First-principles data

## CaInAlCl4F2 (C2, #5)
HSE06 results
energy of formation: -2.31 eV per atom